{"compound": "L12 Pd3Sn", "space_group": "Pm-3m, no. 221", "method": "DFT-PBE", "lowest optical phonon at the zone centre (negative if imaginary) [cm⁻¹]": 103.6}
{"compound": "indium germanate", "space_group": "Fd-3m, no. 227", "system": "+0.5% (110) biaxial strain", "method": "MACE-MPA-0 (machine-learned potential)", "energy relative to the unstrained cell [meV/atom]": 0.490, "mean in-plane stress, positive in tension [GPa]": 1.429}
{"compound": "Mn2AsPO8", "space_group": "Pc", "method": "DFT (r2SCAN)", "net moment [μB/atom]": 0.7}
{"compound": "PtIrGeSi", "space_group": "Pmn2_1, no. 31", "system": "+1% [010] uniaxial strain", "method": "DFT-PBEsol", "density of states within about 0.2 eV of the Fermi level [states/eV per atom]": 0.157, "energy relative to the unstrained cell [meV/atom]": 1.281, "uniaxial stress, positive in tension [GPa]": 2.784}